optPBE-vdW gives AlBN₂ (Pmc2₁, orthorhombic) ((100)-plane biaxial strain: -2.4%) a strain energy E_s of 19.79 meV/atom and an average in-plane stress (tensile positive) of -16.18 GPa.
DFT-r2SCAN gives CdHgZn2S4 (R3m) (-4.5% uniaxial strain along [11-20]) a strain energy E_s of 9.401 meV/atom and an applied uniaxial stress (σ > 0 for tension) of -3.016 GPa.
DFT (LDA) predicts that CdZnTe₂ (Pmm2, orthorhombic) (under biaxial strain of +2% in the (001) plane, other dimensions fixed) has a strain energy E_s of 7.621 meV/atom and an average in-plane stress (tensile positive) of 1.939 GPa.
PET-MAD-S 1.6 (machine-learned potential) gives TaPt₂ (Cmcm, orthorhombic) ([001]–[100] shear strain: +1.5%) a strain energy E_s of 1.228 meV/atom and a τ_shear of 1.595 GPa.
Tersoff (force field) predicts that hexagonal-diamond Ge (P63/mmc) (+2% uniaxial strain along [1-100]) has a strain energy E_s of 3.976 meV/atom and an applied uniaxial stress (σ > 0 for tension) of 2.805 GPa.
DFT-r2SCAN gives AlB2-type yttrium disilicide (under uniaxial strain of +2.4% in the [11̄00] direction) (remark: doubtful) a strain energy E_s of -5.790 meV/atom.
SOGGA predicts that AgHg₂InS₄ (I4̄2m, tetragonal) (uniaxial ε_[001] = +3%, ε_⊥ = 0) has a strain energy E_s of 4.812 meV/atom and an applied uniaxial stress (σ > 0 for tension) of 2.145 GPa.
DFT-PBEsol predicts that LuSb₂O₄Cl (P4/mmm, tetragonal) ((100)-plane biaxial strain: +0.8%) has a strain energy E_s of 0.764 meV/atom and an average in-plane stress (tensile positive) of 1.009 GPa.
PET-OMAD-S (machine-learned potential) predicts that Cs₂AgRhCl₆ (P3̄m1, trigonal) (under biaxial strain of +2% in the (101̄0) plane, other dimensions fixed) has a strain energy E_s of 1.539 meV/atom and an average in-plane stress (tensile positive) of 0.412 GPa.
GFN1-xTB (tight binding) predicts that GeSi₂ (P3̄m1, trigonal) ((0001)-plane biaxial strain: -1.5%) has a strain energy E_s of 5.587 meV/atom and an average in-plane stress (tensile positive) of -2.668 GPa.
rVV10 gives Ga₄Te₃Se (Pm, monoclinic) ([100]–[010] shear strain: +1.5%) a strain energy E_s of 0.539 meV/atom and a τ_shear of 0.381 GPa.
r²SCAN+D3(BJ) gives CdLa₃O (Pm3̄m, cubic) (uniaxial ε_[110] = +2%, ε_⊥ = 0) a strain energy E_s of 3.706 meV/atom and an applied uniaxial stress (σ > 0 for tension) of 2.260 GPa.
MACE-MPA-0 (machine-learned potential) predicts that BaMg5P4 (P-3m1) (+0.75% uniaxial strain along [1-100]) has a strain energy E_s of 0.163 meV/atom and an applied uniaxial stress (σ > 0 for tension) of 0.316 GPa.
DFT-PBEsol gives half-Heusler ScPdSb (under biaxial strain of +1.5% in the (001) plane, other dimensions fixed) a strain energy E_s of 6.708 meV/atom and an average in-plane stress (tensile positive) of 3.459 GPa.
PET-OMat-S (machine-learned potential) predicts that Al₅P₂AsSb₂ (R3m, rhombohedral) (under biaxial strain of -3% in the (0001) plane, other dimensions fixed) has a strain energy E_s of 21.30 meV/atom and an average in-plane stress (tensile positive) of -4.877 GPa.
DFT-r2SCAN gives Ca₃Al₂As₄ (C2/c, monoclinic) (under biaxial strain of +2.4% in the (010) plane, other dimensions fixed) a strain energy E_s of 10.03 meV/atom and an average in-plane stress (tensile positive) of 2.539 GPa.
PET-OMat-S (machine-learned potential) gives NiZrF₆ (Fm3̄m, cubic) ((001)-plane biaxial strain: -0.75%) a strain energy E_s of 1.287 meV/atom and an average in-plane stress (tensile positive) of -1.710 GPa.
DFT-PBEsol predicts that MgTe (Fm-3m) (+1.5% biaxial strain in the (001) plane) has a strain energy E_s of 3.475 meV/atom and an average in-plane stress (tensile positive) of 1.529 GPa.
GFN1-xTB (tight binding) predicts that wurtzite BP (P63mc) (+1.6% uniaxial strain along [0001], other dimensions held) has a strain energy E_s of 3.867 meV/atom and an applied uniaxial stress (σ > 0 for tension) of 6.340 GPa.
DFT-PBEsol predicts that zinc-blende cadmium sulfide (under uniaxial strain of +1% in the [001] direction) has a strain energy E_s of 0.196 meV/atom and an applied uniaxial stress (σ > 0 for tension) of 0.265 GPa.
DFT-PBEsol gives Na₂PdC₂ (P3̄m1, trigonal) (under uniaxial strain of -1.2% in the [0001] direction) a strain energy E_s of 3.146 meV/atom and an applied uniaxial stress (σ > 0 for tension) of -4.712 GPa.
DFT-PBEsol predicts that BeZnTe2 (R3m) (+4.5% biaxial strain in the (0001) plane) has a strain energy E_s of 33.04 meV/atom and an average in-plane stress (tensile positive) of 4.435 GPa.
DFT (LDA) gives InGa₂Al₃Sb₆ (P3m1, trigonal) ((112̄0)-plane biaxial strain: -1%) a strain energy E_s of 2.072 meV/atom and an average in-plane stress (tensile positive) of -1.154 GPa.
DFT (LDA) predicts that α-As2Te3 (C2/m) (+2% biaxial strain in the (001) plane) has a strain energy E_s of 4.000 meV/atom and an average in-plane stress (tensile positive) of 1.208 GPa.